antifluorite Li₂O, Ir substitutional on Li (Ir_Li), substituted fraction x = 1/32; TASK; net spin moment of the cell 1.992 μB; largest spin moment on one atom 1.455 μB
AsNbO4 (space group P21), neutral As vacancy, 24-atom cell; TASK; net spin moment of the cell 1 μB; largest spin moment on one atom 0.271 μB
IrLi₅O₄ (space group C2/m), neutral H interstitial (Hᵢ), 30-atom supercell; HSE06 hybrid DFT; net spin moment of the cell 5 μB; largest spin moment on one atom 1.450 μB
Al₂Ga₄PSb₅ (space group P3m1), Ge substitutional on Ga (Ge_Ga) (site 4 of 4), substituted fraction x = 1/12; HSE06 hybrid DFT (remark: doubtful); net spin moment of the cell 0.499 μB; largest spin moment on one atom 0.044 μB